When a surface O atom (bonded to Si, and to Mn of the adsorbate; 0.4 Å below the adsorbate-free surface's top heavy atom) beside the adsorbed product of the step O-Mn(EtCp)* + H2O → O-Mn(OH)* + EtCpH (earlier: Mn(EtCp)2 binds at O-H and loses EtCp as EtCpH) on OH-terminated α-cristobalite SiO2(101) bearing 4.9 single Si–OH groups per square nanometer (adsorbed at an areal density of 0.61/nm²) is calculated with r2SCAN on r2SCAN+rVV10 geometries (remark: the product may have lower forms), the initial-state Bader charge of O (no core hole) is -1.51 e and the Q_Bader of O (final state, incl. core-hole charge) is -0.85 e.